{"formula": "tetragonal CrW3V4(110) surface", "sg": "P4/mmm, #123", "case": "6.4 Å film", "xc": "HSE06", "work function φ [eV]": 4.97}
{"formula": "tetragonal MgCa4(110) surface", "sg": "P-421c, #114", "case": "19.9 Å film", "xc": "vdW-DF2", "work function φ [eV]": 2.92}
{"formula": "Al2Cu2Ni", "case": "(010)-oriented slab, about 7 Å thick ({001} on the underlying tetragonal axes), with Ga for the outermost Al", "xc": "r2SCAN", "work function φ [eV]": 4.55}
{"formula": "Cd5SSe4", "sg": "Immm", "case": "(100) surface, 5.9 Å film", "xc": "r2SCAN", "work function φ [eV]": 5.04}
{"formula": "tetragonal Al8In(100) surface", "sg": "I4/mmm, #139", "case": "4.4 Å film", "xc": "LDA", "work function φ [eV]": 4.33}
{"formula": "orthorhombic Pd3Se(100) surface", "sg": "Cmcm, #63", "case": "7.7 Å film", "xc": "HSE06", "work function φ [eV]": 4.36}
{"formula": "tetragonal Al2VTi(100) surface", "sg": "I4/mmm, #139", "case": "11.6 Å film", "xc": "HSE06", "work function φ [eV]": 4.16}
{"formula": "Sc4Ru3Si", "case": "(110) film, about 9 Å thick (on the ordered crystal's own axes), with Os for the outermost Ru", "xc": "HSE06", "work function φ [eV]": 4.21}